DFT results

Task: estimate the RPBE ΔSCF on r2SCAN+rVV10 geometries result for a surface Mo atom (bonded to 2 H, O and 10 Mo; 1.1 Å below the adsorbate-free surface's top heavy atom) beside the adsorbed product of the step H2 → H* + H* (H2 dissociates at a bond to H) on p(2×1)-O/Mo(110) (0.5 ML, threefold hollow) (adsorbed at an areal density of 0.89/nm²) (remark: the product may have lower forms).
Answer: core-level Mo 3d5/2 binding energy (from the Fermi level, calibrated to one measured line) 228.11 eV and core-level Mo 3d5/2 binding-energy shift (relative to the substrate's own line) 0.22 eV

Task: estimate the PBEsol ΔSCF on r2SCAN+rVV10 geometries result for a Mo atom (in ClMoO2; bonded to 2 O and Cl, and to 2 O of the surface) of the adsorbed product of the step MoO2Cl2 → MoO2Cl* + Cl* on bare monoclinic HfO2(-111) (coverage 0.76 per nm²) (remark: its lab check passed, but had no case like this; its calibration, in a metal, may not carry over; the product may have lower forms; less sure, as electrons probably drifted into a level that the hole pulls down; functionals disagree widely; less sure for a transition metal in a compound).
Answer: core-level Mo 3d5/2 binding energy (from the vacuum level of the adsorbate-free surface, calibrated to one measured line) 237.61 eV

Q: What does PBEsol ΔSCF on r2SCAN+rVV10 geometries give for a Mo atom (in ClMoO2; bonded to 2 O and Cl, and to S of the surface) of the adsorbed product of the step S-H* + MoO2Cl2 → S-MoO2Cl* + HCl on zinc-blende ZnS(110), with one H2S for each top Zn, a third of them split into SH and H (adsorbed at an areal density of 0.82/nm²) (remark: its lab check passed, but had no case like this; the surface is metastable, as it has a lower form; its calibration, in a metal, may not carry over; the product may have lower forms; less sure, as electrons probably drifted into a level that the hole pulls down; functionals disagree widely; less sure for a transition metal in a compound)?
A: The core-level Mo 3d5/2 binding energy (from the vacuum level of the adsorbate-free surface, calibrated to one measured line) is 235.89 eV.

Q: What does r2SCAN ΔSCF on r2SCAN+rVV10 geometries give for a Mo atom (in F5Mo; bonded to 5 F, and to Co of the surface) of reacted MoF6 (split into F5Mo (on Co) and F (on Co)) on pristine cobalt (0001) substrate (adsorbed at an areal density of 1.19/nm²) (remark: its lab check passed, but had no case like this; its calibration, in a metal, may not carry over; other products may be lower; about the mean of a spin-split line; less sure for a transition metal in a compound)?
A: The core-level Mo 3d5/2 binding energy (from the Fermi level, calibrated to one measured line) is 229.71 eV.

Q: What does PBEsol ΔSCF on r2SCAN+rVV10 geometries give for a Mo atom (in C10H24MoN3; bonded to 3 N, and to O of the surface) of the adsorbed product of the step O-H* + Mo(NtBu)2(NMe2)2 → O-Mo(NtBu)2(NMe2)* + HNMe2 on SiO₂(101) (α-cristobalite, single SiOH: 4.9 nm⁻²) (adsorbed at an areal density of 0.61/nm²) (remark: its lab check passed, but had no case like this; its calibration, in a metal, may not carry over; the product may have lower forms; less sure for a transition metal in a compound)?
A: The core-level Mo 3d5/2 binding energy (from the vacuum level of the adsorbate-free surface, calibrated to one measured line) is 235.76 eV.

Q: What does r2SCAN ΔSCF on r2SCAN+rVV10 geometries give for a Mo atom (bonded to 6 C) of intact adsorbed Mo(CO)6 on hydroxylated (-111) surface of monoclinic ZrO₂ with 4.5 bridging OH groups per nm² (adsorbed at an areal density of 0.75/nm²) (remark: its lab check passed, but had no case like this; its calibration, in a metal, may not carry over; less sure for a transition metal in a compound)?
A: The core-level Mo 3d5/2 binding energy (from the vacuum level of the adsorbate-free surface, calibrated to one measured line) is 234.25 eV.

Q: What does PBEsol ΔSCF on r2SCAN+rVV10 geometries give for a Mo atom (bonded to O and 4 Cl, and to Ni of the surface) of intact adsorbed MoOCl4 on bare NiAl(110) (coverage 1.08 per nm²) (remark: its lab check passed, but had no case like this; may be in another magnetic state; its calibration, in a metal, may not carry over; at best metastable, as a reacted form is lower; less sure for a transition metal in a compound)?
A: The core-level Mo 3d5/2 binding energy (from the Fermi level, calibrated to one measured line) is 228.90 eV.

Q: What does LAK ΔSCF on r2SCAN geometries give for a Mo atom (bonded to 2 O at 2.18 to 2.24 Å and 8 Mo at 2.64 to 3.22 Å; in the electrode's outer plane) in a stack of monoclinic HfO2(010) between Mo(110) electrodes (remark: atoms' shifts narrowly missed their lab check; one small model of the interface)?
A: The core-level Mo 3d5/2 binding energy (from the Fermi level, calibrated to one measured line) is 228.29 eV and the core-level Mo 3d binding-energy shift (relative to the mean line inside the electrode) is 0.11 eV.

Q: What does r2SCAN ΔSCF on r2SCAN+rVV10 geometries give for a Mo atom (in ClMoO2; bonded to 2 O and Cl, and to Cu of the surface) of reacted MoO2Cl2 (split into ClMoO2 (on Cu) and Cl (on Cu)) on pristine copper (100) substrate (adsorbed at an areal density of 0.99/nm²) (remark: its lab check passed, but had no case like this; its calibration, in a metal, may not carry over; other products may be lower; less sure for a transition metal in a compound)?
A: The core-level Mo 3d5/2 binding energy (from the Fermi level, calibrated to one measured line) is 229.35 eV.